First-principles data

Compound  System  Theory  ⁶⁹Ga nuclear quadrupole coupling eQV_zz/h [MHz]  Voronoi spin population of the atom [electrons]
GaN  substitutional Re on the Ga site (Re_Ga), charge +3, spin 1/2, about Cs symmetry, nucleus: Ga with 4 N at 1.91 to 2.08 Å, 3.25 Å from the atom with the most spin, mean of 2 alike  r2SCAN on HSE06 geometries  41.9  0.013